Crystal  Symmetry  System  Theory  Acceptor ionization energy ΔE_A from the valence band edge [eV]  min(E_T − E_V, E_C − E_T) for the deepest defect level [eV]
Zr2ON2  C2/m, #12  Sc dopant on a Zr site  r2SCAN, against HSE06's band edges  0.26  0.26
ordered Cd0.25Zn0.75Se  P-43m, #215  P dopant on a Se site  r2SCAN, against HSE06's band edges  0.59  0.59
wurtzite GaN  P63mc  Mg on Ga's site  r2SCAN, against HSE06's band edges  0.17  0.17